{"formula": "TaInSe2", "sg": "P-6m2", "case": "(11-20) surface, 6.8 Å film", "xc": "DFT-PBEsol", "remark": "doubtful", "density of states within about 0.2 eV of the Fermi energy [states/eV per atom]": 0.383}
{"formula": "TiSi", "case": "(010) film, about 8 Å thick, with Hf for the outermost Ti", "xc": "DFT-PBE", "density of states within about 0.2 eV of the Fermi energy [states/eV per atom]": 0.603}
{"formula": "Ta2BP", "case": "film, in (11-20) orientation,, thickness t ≈ 8 Å (ordered-cell indices), Al substitution at the outermost B sites", "xc": "r2SCAN+SOC", "density of states within about 0.2 eV of the Fermi energy [states/eV per atom]": 0.569}
{"formula": "CoNiSi4", "case": "film, in (11-20) orientation,, ~9 Å thick ({110} of the parent cubic lattice)", "xc": "DFT-r2SCAN", "density of states within about 0.2 eV of the Fermi energy [states/eV per atom]": 0.358}
{"formula": "fluorite-type NiSi2 (111)", "case": "9.3 Å thick layer", "xc": "DFT-PBE", "density of states within about 0.2 eV of the Fermi energy [states/eV per atom]": 0.303}
{"formula": "δ1-MoN (11-20)", "case": "8.5 Å thick layer", "xc": "DFT-r2SCAN", "density of states within about 0.2 eV of the Fermi energy [states/eV per atom]": 0.536}
{"formula": "Co3Cu", "sg": "I4/mmm", "case": "(100) surface, 7.0 Å film", "xc": "revPBE", "density of states within about 0.2 eV of the Fermi energy [states/eV per atom]": 1.122, "spin polarisation near the Fermi level [%]": -79.41, "maximum atom-resolved spin moment [Bohr magnetons]": 1.780}
{"formula": "Cu2Sb-type MnAlGe (100)", "sg": "P4/nmm, tetragonal", "case": "5.8 Å thick layer", "xc": "DFT-PBEsol", "density of states within about 0.2 eV of the Fermi energy [states/eV per atom]": 0.797, "maximum atom-resolved spin moment [Bohr magnetons]": 2.416}
{"formula": "FeB-type YNi (001)", "case": "10.8 Å thick layer", "xc": "DFT-PBE", "remark": "doubtful: the k-mesh, or the interpolation on it, may be too coarse", "density of states within about 0.2 eV of the Fermi energy [states/eV per atom]": 0.686}
{"formula": "Li3Ag2", "sg": "P4/mmm, tetragonal", "xc": "PBE+D4", "density of states within about 0.2 eV of the Fermi energy [states/eV per atom]": 0.315}
{"formula": "ZrGa2-type TiAl2", "xc": "RPBE", "density of states within about 0.2 eV of the Fermi energy [states/eV per atom]": 0.447}
{"formula": "VSi2", "case": "film, in (0001) orientation,, t ≈ 11 Å, outermost V atoms replaced with Nb", "xc": "DFT-PBE", "remark": "doubtful", "density of states within about 0.2 eV of the Fermi energy [states/eV per atom]": 0.714}
{"formula": "Ta5MoC6 (100)", "sg": "C2/m, monoclinic", "case": "9.4 Å thick layer", "xc": "DFT-r2SCAN", "density of states within about 0.2 eV of the Fermi energy [states/eV per atom]": 0.268}
{"formula": "FeRu (110)", "sg": "P4/mmm, tetragonal", "case": "5.4 Å thick layer", "xc": "DFT (LDA)", "remark": "doubtful", "density of states within about 0.2 eV of the Fermi energy [states/eV per atom]": 2.098}
{"formula": "WP (11-20)", "sg": "P-6m2, hexagonal", "case": "11.2 Å thick layer", "xc": "DFT-PBE", "density of states within about 0.2 eV of the Fermi energy [states/eV per atom]": 0.550}
{"formula": "TiNiSi2 (100)", "sg": "Pmn21, orthorhombic", "case": "3.8 Å thick layer", "xc": "DFT-PBEsol", "density of states within about 0.2 eV of the Fermi energy [states/eV per atom]": 0.612}
{"formula": "B2 ScCd", "sg": "Pm-3m", "case": "(110) surface, 14.8 Å film", "xc": "DFT-PBE", "density of states within about 0.2 eV of the Fermi energy [states/eV per atom]": 1.270}
{"formula": "LiAg2 (0001)", "sg": "P-3m1, trigonal", "case": "20.5 Å thick layer", "xc": "DFT-PBE", "density of states within about 0.2 eV of the Fermi energy [states/eV per atom]": 0.287}
{"formula": "NiCu5", "sg": "P4/mmm, tetragonal", "xc": "rSCAN", "density of states within about 0.2 eV of the Fermi energy [states/eV per atom]": 0.421}
{"formula": "Ta2WS6", "sg": "Cm, monoclinic", "xc": "vdW-DF-cx", "density of states within about 0.2 eV of the Fermi energy [states/eV per atom]": 0.538}
{"formula": "Pd (111)", "sg": "Fm-3m, cubic", "case": "9.1 Å thick layer", "xc": "DFT-PBEsol", "density of states within about 0.2 eV of the Fermi energy [states/eV per atom]": 2.340}
{"formula": "α′-FeCo (110)", "case": "12.1 Å thick layer", "xc": "DFT-PBE", "density of states within about 0.2 eV of the Fermi energy [states/eV per atom]": 0.608, "spin polarisation near the Fermi level [%]": -53.66, "maximum atom-resolved spin moment [Bohr magnetons]": 2.925}
{"formula": "RuIr (11-20)", "sg": "R-3m, rhombohedral", "case": "5.4 Å thick layer", "xc": "DFT-r2SCAN", "density of states within about 0.2 eV of the Fermi energy [states/eV per atom]": 1.123}
{"formula": "NbSiAs (100)", "sg": "P4/nmm, tetragonal", "case": "8.8 Å thick layer", "xc": "DFT-r2SCAN", "density of states within about 0.2 eV of the Fermi energy [states/eV per atom]": 0.446}
{"formula": "beta-MoGe2", "sg": "I4/mmm", "case": "(001) surface, 12.3 Å film", "xc": "DFT-PBE", "density of states within about 0.2 eV of the Fermi energy [states/eV per atom]": 0.624}
{"formula": "In", "sg": "I4/mmm", "case": "(001) surface, 11.2 Å film", "xc": "r2SCAN+D3(BJ)", "remark": "doubtful", "density of states within about 0.2 eV of the Fermi energy [states/eV per atom]": 0.478}
{"formula": "epsilon-TaN (10-10)", "sg": "P-62m, hexagonal", "case": "16.3 Å thick layer", "xc": "r2SCAN+SOC", "density of states within about 0.2 eV of the Fermi energy [states/eV per atom]": 0.226}
{"formula": "rhombohedral Bi (11-20)", "sg": "R-3m, rhombohedral", "case": "4.6 Å thick layer", "xc": "DFT-PBE", "density of states within about 0.2 eV of the Fermi energy [states/eV per atom]": 0.341}
{"formula": "Al", "case": "film, in (311) orientation,, t ≈ 11 Å, outermost Al atoms replaced with In", "xc": "optB86b-vdW", "remark": "doubtful", "density of states within about 0.2 eV of the Fermi energy [states/eV per atom]": 0.342}
{"formula": "ordered Hf0.5Ti0.5C (010)", "sg": "Pmmn, orthorhombic", "case": "9.1 Å thick layer", "xc": "DFT-PBEsol", "density of states within about 0.2 eV of the Fermi energy [states/eV per atom]": 0.158}
{"formula": "β-MoNi4 (110)", "case": "4.1 Å thick layer", "xc": "DFT (LDA)", "density of states within about 0.2 eV of the Fermi energy [states/eV per atom]": 1.303}
{"formula": "zinc-blende CoN (110)", "case": "9.0 Å thick layer", "xc": "PW91", "density of states within about 0.2 eV of the Fermi energy [states/eV per atom]": 0.628}